First-principles data

r2SCAN meta-GGA predicts that a Zn atom (bonded to 4 O; 2.50 Å from the defect) at interstitial H (charge +1; as a hydroxyl; nearest metals Zn at 2.5 Å, In at 2.7 Å, Zn at 2.8 Å, Ga at 3.0 Å and Zn at 3.0 Å) in amorphous In-Ga-Zn oxide (In:Ga:Zn = 1:3:2) (remark: such values missed their lab check; a learned potential made the glass) has a ⁶⁷Zn quadrupolar coupling constant C_Q of -17.2 MHz and an EFG tensor asymmetry of 0.68. r2SCAN meta-GGA gives a Zn atom (bonded to 4 O; 3.39 Å from the defect) at interstitial H (charge -1; as a hydroxyl; nearest metals Ga at 2.7 Å, In at 2.8 Å, In at 2.8 Å, Zn at 2.9 Å and In at 2.9 Å) in amorphous InGaZnO4 (remark: such values missed their lab check; a learned potential made the glass; it may ionize in a larger cell; metals trap two of the electrons, and in HSE06 such forms are almost never as stable as charge +1) a ⁶⁷Zn quadrupolar coupling constant C_Q of 16.9 MHz and an EFG tensor asymmetry of 0.42.